{"formula": "Ti5Rh2In4", "sg": "Pbam", "xc": "r²SCAN", "colour CIELAB (L*)": 78, "colour CIELAB (a*)": 1, "colour CIELAB (b*)": 3, "colour CIELAB (C*)": 3}
{"formula": "Cs3NaCa2F9", "sg": "P-3m1, trigonal", "xc": "HSE06", "computed least direct gap [eV]": 0.12}
{"formula": "BaGa2SnSe6", "sg": "C2/c", "xc": "r2SCAN+rVV10", "distance to the next valence band [eV]": 0.00}
{"formula": "AgZn3Al", "sg": "Cm, monoclinic", "xc": "r²SCAN", "volume [Å³/atom]": 15}
{"formula": "Ca(OH)2", "sg": "P21/c, monoclinic", "xc": "r²SCAN", "electron density of states mass [m_e]": 0.49, "effective density of conduction states at 300 K [per cm³]": 8.7e+18, "distance to the next conduction band [eV]": 1.86, "hole mass [m_e]": 2.5, "hole density of states mass [m_e]": 6.4, "effective density of valence states at 300 K [per cm³]": 4e+20}
{"formula": "CuZn4(TeO3)4Cl2", "sg": "P-1, triclinic", "xc": "r²SCAN", "distance to the next valence band of its spin [eV]": 0.23}
{"formula": "GdNiBC", "sg": "P4/nmm, tetragonal", "xc": "r²SCAN", "field gradient Vzz (Gd) [×10²¹ V/m²]": 8.55, "field gradient's asymmetry (Gd)": 0.00, "quadrupole coupling size (Gd) [MHz]": 262, "highest NQR line (Gd) [MHz]": 131, "field gradient Vzz (Ni) [×10²¹ V/m²]": 2.80, "field gradient's asymmetry (Ni)": 0.00}
{"formula": "CaV4O4(PO4)4", "sg": "P-1, triclinic", "xc": "r2SCAN+U", "energy of formation [eV/atom]": -2.5}
{"formula": "CaCeReH6", "sg": "F-43m, cubic", "xc": "r²SCAN", "magnetisation [T]": 0.12}
{"formula": "Rb2SrNp2O7", "sg": "I4/mmm, tetragonal", "xc": "r2SCAN+U", "largest spin moment within a sphere [μB]": 1.74, "mean spin splitting in the top 1 eV of filled states [eV]": 0.024, "mean spin splitting in the bottom 1 eV of empty states [eV]": 0.024, "best other order less best altermagnet [meV per magnetic atom]": 0.0}
{"formula": "Ca2Zn3GaAl4", "sg": "P-4m2, tetragonal", "xc": "r²SCAN", "electrons per atom (filled shells, Zn 3d)": 9.9, "band centre from the Fermi level (filled shells, Zn 3d) [eV]": -7.60, "electrons per atom (filled shells, Ga 4s)": 1.1, "band centre from the Fermi level (filled shells, Ga 4s) [eV]": -6.84, "electrons per atom (filled shells, Ga 4p)": 2.7, "band centre from the Fermi level (filled shells, Ga 4p) [eV]": -3.36}
{"formula": "VSBr", "sg": "P21/m", "xc": "r2SCAN+rVV10", "mean Bader basin volume (V) [Å³]": 9.9, "mean Bader basin volume (S) [Å³]": 26.3, "mean Bader basin volume (Br) [Å³]": 29.0}
{"formula": "C20H16Cl2N2O4Zn2", "sg": "P-1, triclinic", "xc": "HSE06", "computed least direct gap [eV]": 4.48, "computed band gap with spin-orbit coupling [eV]": 4.46}
{"formula": "C6H18N2O10Te2V2", "sg": "P21/c", "xc": "r2SCAN+U+rVV10", "hole mass (along c) [m_e]": 2.2, "hole mass (along b) [m_e]": 12}
{"formula": "Rb8Sb2Se", "sg": "Immm, orthorhombic", "xc": "r2SCAN+rVV10", "electrons per atom (filled shells, Se 4p)": 5.4, "band centre from the valence band top (filled shells, Se 4p) [eV]": -1.93}
{"formula": "LiPdInF6", "sg": "P42nm", "xc": "r²SCAN", "energy above hull [meV/atom]": 22, "cohesive energy [eV/atom]": 3.90, "density [g/cm³]": 4.92}
{"formula": "FeAs", "sg": "P63/mmc, hexagonal", "xc": "r²SCAN", "plasma frequency [eV]": 2.31, "rms Fermi velocity [×10⁵ m/s]": 2.48, "resistivity times mean free path [×10⁻¹⁶ Ω m²]": 25.9, "lowest plasma frequency [eV]": 2.05, "highest plasma frequency [eV]": 2.42, "resistivity times mean free path along best axis [×10⁻¹⁶ Ω m²]": 24.4}
{"formula": "SrPd9Ge2", "sg": "I41/amd, tetragonal", "xc": "r²SCAN", "resistivity times mean free path along worst axis [×10⁻¹⁶ Ω m²]": 22.9}
{"formula": "TiTaMo4", "sg": "Cmmm", "xc": "r²SCAN", "volume [Å³/atom]": 16}
{"formula": "LiNiO2", "sg": "P21/c", "xc": "r2SCAN+U", "largest spin moment within a sphere [μB]": 0.99, "best other order less best altermagnet [meV per magnetic atom]": -2.6}
{"formula": "Pd4Ag", "sg": "R-3m, rhombohedral", "xc": "r²SCAN", "bulk modulus [GPa]": 165}
{"formula": "monazite PrPO4", "xc": "r²SCAN", "elastic constant (C11) [GPa]": 269, "elastic constant (C12) [GPa]": 72.2, "elastic constant (C13) [GPa]": 72.8, "elastic constant (C22) [GPa]": 229, "elastic constant (C23) [GPa]": 73.3, "elastic constant (C33) [GPa]": 199}
{"formula": "ZrPt2Ag", "sg": "P4/mmm, tetragonal", "xc": "r²SCAN", "states at Fermi level with spin-orbit coupling [per eV per atom]": 0.27}
{"formula": "La2Ni3RuSi4", "sg": "P-4m2", "xc": "r²SCAN", "permittivity at 633 nm (ε1)": 2.0, "permittivity at 633 nm (ε2)": 17}